DFT results

Co2Fe3 (P4/mmm) was studied in PBEsol, where its volume equals 11.0 Å³/atom. A neutral Ni-on-Pt antisite (site 1 of 3) in Pt5NiCu6 (Immm) (36-atom cell) was studied in r2SCAN, where its density of states within about 0.4 eV of the Fermi level equals 1.168 states/eV per atom.